{"formula": "GeO2 (amorphous)", "case": "one He atom, at one cell's bottleneck, in a ring of 8 Ge and 8 O atoms, centred 1.98 Å from the nearest atom of the undisturbed glass, closest contact He to O 2.28 Å", "xc": "r²SCAN on r²SCAN+rVV10 geometries", "remark": "not checked against measurements; a learned potential made the glass", "permeation activation energy E_P (maximum along the most favorable pathway through the glass, measured from the free gas) [eV]": 0.47, "migration barrier from the lowest-energy site to the highest saddle point on the most favorable path through the glass [eV]": 0.48}
{"formula": "GeSe2 (amorphous)", "case": "one H2O molecule, one amorphous cell, at the diffusion path's bottleneck, nearest atom 2.47 Å from its center in the gas-free matrix, minimum penetrant–matrix distance H–Se 2.38 Å", "xc": "PBE0-D3(BJ) on r²SCAN+rVV10 geometries", "remark": "not checked against measurements; a learned potential made the glass; bonds of the glass change; a lower path may be missing; the top is approximate, as no saddle converged", "permeation activation energy E_P (maximum along the most favorable pathway through the glass, measured from the free gas) [eV]": -0.02, "migration barrier from the lowest-energy site to the highest saddle point on the most favorable path through the glass [eV]": 0.43}
{"formula": "non-crystalline SiOₓ of composition x = 1.75 (Si40O70 cell)", "case": "one He atom, at one cell's bottleneck, in a ring of 8 Si and 7 O atoms, centred 2.25 Å from the nearest atom of the undisturbed glass, closest contact He to O 2.35 Å", "xc": "PBE0-D3(BJ) on r²SCAN+rVV10 geometries", "remark": "not checked against measurements; the glass is a bond-switching model", "permeation activation energy E_P (maximum along the most favorable pathway through the glass, measured from the free gas) [eV]": 0.22, "migration barrier from the lowest-energy site to the highest saddle point on the most favorable path through the glass [eV]": 0.26}
{"formula": "InGaZnO4 (amorphous)", "case": "one Ar atom, at one cell's bottleneck, in a ring of 3 Ga, 2 In and 5 O atoms, centred 1.79 Å from the nearest atom of the undisturbed glass, closest contact Ar to O 2.47 Å", "xc": "r²SCAN on r²SCAN+rVV10 geometries", "remark": "not checked against measurements; a learned potential made the glass; bonds of the glass change; a lower path may be missing", "permeation activation energy E_P (maximum along the most favorable pathway through the glass, measured from the free gas) [eV]": 5.00, "migration barrier from the lowest-energy site to the highest saddle point on the most favorable path through the glass [eV]": 4.17}
{"formula": "amorphous LaAlO3", "case": "one Ar atom, at one cell's bottleneck, in a ring of 4 Al, 2 La and 6 O atoms, centred 1.13 Å from the nearest atom of the undisturbed glass, closest contact Ar to O 2.59 Å", "xc": "rev-vdW-DF2 on r²SCAN+rVV10 geometries", "remark": "not checked against measurements; a learned potential made the glass; bonds of the glass change", "permeation activation energy E_P (maximum along the most favorable pathway through the glass, measured from the free gas) [eV]": 3.43}
{"formula": "Ga2O3 (amorphous)", "case": "one triplet O2 molecule, at one cell's bottleneck, in a ring of 5 Ga and 5 O atoms, centred 1.44 Å from the nearest atom of the undisturbed glass, closest contact O to Ga 2.17 Å", "xc": "r²SCAN+rVV10", "remark": "not checked against measurements; a learned potential made the glass; bonds of the glass change; the search can miss sites where the gas takes an electron or reacts; the gas is partly an ion, which semilocal DFT favours", "permeation activation energy E_P (maximum along the most favorable pathway through the glass, measured from the free gas) [eV]": 3.04, "migration barrier from the lowest-energy site to the highest saddle point on the most favorable path through the glass [eV]": 2.50, "change in the permeation barrier due to zero-point motion [eV]": 0.05}
{"formula": "amorphous SiOCN with 11% H (modelled as Si40O40N18C10H14)", "case": "one triplet O2 molecule, at one cell's bottleneck, in a ring of 12 Si, 5 C, 4 N and 3 O atoms, centred 1.34 Å from the nearest atom of the undisturbed glass, closest contact O to H 2.14 Å", "xc": "r²SCAN+rVV10", "remark": "not checked against measurements; the glass is a bond-switching model; the search can miss sites where the gas takes an electron or reacts; the barrier is only a lower bound for its path", "permeation activation energy E_P (maximum along the most favorable pathway through the glass, measured from the free gas) [eV]": 0.46, "migration barrier from the lowest-energy site to the highest saddle point on the most favorable path through the glass [eV]": 0.79, "change in the permeation barrier due to zero-point motion [eV]": 0.04}
{"formula": "MgSiO3 (amorphous)", "case": "one Ar atom, at one cell's bottleneck, in a ring of 5 Mg, 2 Si and 7 O atoms, centred 1.27 Å from the nearest atom of the undisturbed glass, closest contact Ar to O 2.48 Å", "xc": "r²SCAN+rVV10", "remark": "not checked against measurements; a learned potential made the glass; bonds of the glass change", "permeation activation energy E_P (maximum along the most favorable pathway through the glass, measured from the free gas) [eV]": 2.74, "migration barrier from the lowest-energy site to the highest saddle point on the most favorable path through the glass [eV]": 2.80, "change in the permeation barrier due to zero-point motion [eV]": 0.03}
{"formula": "CaMgSi2O6 (amorphous)", "case": "one triplet O2 molecule, at one cell's bottleneck, in a ring of 2 Ca, 4 Si and 6 O atoms, centred 1.47 Å from the nearest atom of the undisturbed glass, closest contact O to O 2.34 Å", "xc": "rev-vdW-DF2 on r²SCAN+rVV10 geometries", "remark": "not checked against measurements; a learned potential made the glass; bonds of the glass change; the search can miss sites where the gas takes an electron or reacts", "permeation activation energy E_P (maximum along the most favorable pathway through the glass, measured from the free gas) [eV]": 1.67, "migration barrier from the lowest-energy site to the highest saddle point on the most favorable path through the glass [eV]": 1.25}
{"formula": "amorphous MgAl2O4", "case": "one He atom, at one cell's bottleneck, in a ring of 3 Al, 1 Mg and 4 O atoms, centred 1.67 Å from the nearest atom of the undisturbed glass, closest contact He to Al 2.06 Å", "xc": "rev-vdW-DF2 on r²SCAN+rVV10 geometries", "remark": "not checked against measurements; a learned potential made the glass", "permeation activation energy E_P (maximum along the most favorable pathway through the glass, measured from the free gas) [eV]": 1.45, "migration barrier from the lowest-energy site to the highest saddle point on the most favorable path through the glass [eV]": 1.22}
{"formula": "borosilicate glass (Si30B8O72 model, Si:B = 15:4)", "case": "one N2 molecule", "xc": "PBE0-D3(BJ) on r²SCAN+rVV10 geometries", "remark": "not checked against measurements; the glass is a bond-switching model", "energy barrier for permeation from the gas phase to the highest saddle point on the most favourable path through the glass, median across 5 simulation cells [eV]": 0.83, "activation energy for diffusion, from the most stable site to the top of the easiest path through the glass (median of 5 cells) [eV]": 1.13}
{"formula": "GeS2 (amorphous)", "case": "one H2O molecule, at one cell's bottleneck, in a ring of 9 Ge and 9 S atoms, centred 2.72 Å from the nearest atom of the undisturbed glass, closest contact H to S 2.31 Å", "xc": "PBE0-D3(BJ) on r²SCAN+rVV10 geometries", "remark": "not checked against measurements; a learned potential made the glass; a lower path may be missing", "permeation activation energy E_P (maximum along the most favorable pathway through the glass, measured from the free gas) [eV]": -0.13, "migration barrier from the lowest-energy site to the highest saddle point on the most favorable path through the glass [eV]": 0.49}
{"formula": "As2Se3 (amorphous)", "case": "one H2 molecule, one amorphous cell, at the diffusion path's bottleneck, nearest atom 2.39 Å from its center in the gas-free matrix, minimum penetrant–matrix distance H–Se 2.46 Å", "xc": "rev-vdW-DF2 on r²SCAN+rVV10 geometries", "remark": "not checked against measurements; a learned potential made the glass; a lower path may be missing; the top is approximate, as no saddle converged", "permeation activation energy E_P (maximum along the most favorable pathway through the glass, measured from the free gas) [eV]": 0.45, "migration barrier from the lowest-energy site to the highest saddle point on the most favorable path through the glass [eV]": 0.56}
{"formula": "low-density amorphous SiO2", "case": "one NO molecule, at one cell's bottleneck, in a ring of 8 Si and 8 O atoms, centred 2.39 Å from the nearest atom of the undisturbed glass, closest contact N to O 2.58 Å", "xc": "r²SCAN on r²SCAN+rVV10 geometries", "remark": "not checked against measurements; the glass is a bond-switching model; the search can miss sites where the gas takes an electron or reacts", "permeation activation energy E_P (maximum along the most favorable pathway through the glass, measured from the free gas) [eV]": 0.50, "migration barrier from the lowest-energy site to the highest saddle point on the most favorable path through the glass [eV]": 0.63}
{"formula": "amorphous Nb2O5", "case": "one N2 molecule, at one cell's bottleneck, in a ring of 6 Nb and 6 O atoms, centred 1.72 Å from the nearest atom of the undisturbed glass, closest contact N to O 2.41 Å", "xc": "r²SCAN on r²SCAN+rVV10 geometries", "remark": "not checked against measurements; a learned potential made the glass", "permeation activation energy E_P (maximum along the most favorable pathway through the glass, measured from the free gas) [eV]": 2.11, "migration barrier from the lowest-energy site to the highest saddle point on the most favorable path through the glass [eV]": 1.84}
{"formula": "Y2Si2O7 (amorphous)", "case": "one Ne atom, at one cell's bottleneck, in a ring of 2 Y, 3 Si and 5 O atoms, centred 1.22 Å from the nearest atom of the undisturbed glass, closest contact Ne to O 2.34 Å", "xc": "r²SCAN on r²SCAN+rVV10 geometries", "remark": "not checked against measurements; a learned potential made the glass; bonds of the glass change", "permeation activation energy E_P (maximum along the most favorable pathway through the glass, measured from the free gas) [eV]": 2.19, "migration barrier from the lowest-energy site to the highest saddle point on the most favorable path through the glass [eV]": 2.05}